K₂MgP₂Rb₂ (R3̄m, No. 166), fixed Rb₂K₂CdP₂ cell by PET-OMat-S (machine-learned potential) → single-crystal elastic constant C44 7.19 GPa, Hill-averaged Poisson ratio 0.266, aggregate compressional wave velocity VP 3.515 km/s, transverse elastic wave velocity in the polycrystal 1.986 km/s, Debye temperature ΘD from the average sound velocity 193.6 K
Nb₂O₉Pb₃Zr (P3̄m1, No. 164) by PBEsol+DMFT → largest local d moment surviving at long times in the paramagnet 0.247 μ_B, largest instantaneous d-shell moment m_inst 1.476 μ_B, mass enhancement m*/m 1.221
L21 FeGaNi₂, UUDD spin arrangement by LDA (VWN) → net magnetic moment μ 0.00 μ_B/atom [experiment: FeGaNi2 (orthorhombic martensite): saturation moment per atom 0.792 μB (5 K)]
MoS₃Se₅W₃ (P3m1, No. 156) by MACE-MPA-0 (machine-learned potential) (remark: doubtful: it includes the strain energy of another functional's geometry) → heat of formation -0.65 eV atom⁻¹